Calculated properties

Ca2YIn3 in P4/mmm / r2SCAN (remark: metallic, and in good metals electrons carry most of the heat) / B/G ratio 1.87 / longitudinal sound velocity vL 3.85 km s⁻¹ / shear wave velocity 2.15 km s⁻¹ / average elastic wave velocity vm 2.39 km s⁻¹ / Debye temperature TD 236 K / minimum lattice thermal conductivity 0.50 W/mK